Computed values

non-crystalline In-Zn oxide of metal composition In:Zn = 5:1, In atom (bonded to 6 O at 2.15 to 2.25 Å), pristine, quenched model 2; r²SCAN with semicore states (remark: such values missed their lab check, which had only other elements; a learned potential made the glass); quadrupole coupling C_Q of ¹¹⁵In 132 MHz
gaseous InI3⁻, doublet, anion of: indium triiodide; ωB97X-D3(BJ); zero-point energy 0.041 eV